{"formula": "monoclinic AgAuPt8", "sg": "P2/m", "xc": "LDA (VWN)", "remark": "doubtful: it includes the strain energy of another functional's geometry", "Pt4Ag–Pt4Au mixing energy (R-3m endmembers as reference) [meV/atom]": -6.031}